DFT results

[DFT (PBE)] β-tin nitride, (0001) surface plane, 8.7 Å film: WF = 5.71 eV
[rVV10] ordered Sn0.5Ge0.5S0.5Se0.5 in Pm, #6, ultrathin sheet, 4 layers: cleaving energy = 0.49 J m-2
[DFT (PBE)] GeSc2Se2Te2 in Imm2, #44, (100) surface plane, 5.6 Å film: valence band maximum below the vacuum level = 4.54 eV
[DFT (PBE)] SnGe2CSi8 in Cm: formation energy from the elements = 0.20 eV/atom